Sr-Rh-Bi compound SrRhBi in P2_1/m, #11, (010) slab, thickness t = 11.3 Å
functional: TM
near-Fermi-level density of states (DOS, window half-width ≈ 0.2 eV): 0.649 states/eV per atom

potassium vanadium sulfide (KV5S8) in C2/m, #12, neutral vacancy on the vanadium sublattice (site 1 of 3), 28-atom cell, μ_i = μ_i(pure element)
functional: DFT-PBEsol
ΔE_f: 3.03 eV

Zr-Pd-In compound Zr6PdIn in I4/mmm, #139, (100) slab, thickness t = 4.4 Å
functional: hybrid DFT (HSE06)
E_vac − E_F: 3.95 eV

Au3Ag2In2 in C2/m
functional: DFT-PBEsol
formation energy per atom: -0.09 eV atom⁻¹